Simulation summary

PBEsol+DMFT at 600 K, paramagnetic gives the thallium cobalt chloride Tl3CoCl5 [I4/mcm, No. 140] a largest equal-time local moment along one axis in DMFT of 2.88 μB, a maximum single-axis long-lived local moment of the paramagnetic phase from DMFT of 2.9 μB and an E_g (DMFT, paramagnetic) of 3.7 eV. PBEsol+DMFT at 600 K, paramagnetic predicts that Li2FeScO4 [Imma] has a largest equal-time local moment along one axis in DMFT of 4.74 μB, a maximum single-axis long-lived local moment of the paramagnetic phase from DMFT of 4.7 μB and an E_g (DMFT, paramagnetic) of 3.7 eV. PBEsol+DMFT at 600 K, paramagnetic predicts that the thallium manganese bromide Tl4MnBr6 [Im-3m, No. 229] has a largest equal-time local moment along one axis in DMFT of 4.87 μB, a maximum single-axis long-lived local moment of the paramagnetic phase from DMFT of 4.9 μB and an E_g (DMFT, paramagnetic) of 2.9 eV. PBEsol+DMFT at 600 K, paramagnetic gives spinel CdCr2S4 a largest equal-time local moment along one axis in DMFT of 3.34 μB, a maximum single-axis long-lived local moment of the paramagnetic phase from DMFT of 3.1 μB and an E_g (DMFT, paramagnetic) of 1.6 eV. Measurements on it find an optical gap of 1.57 eV (spinel, optical measurements).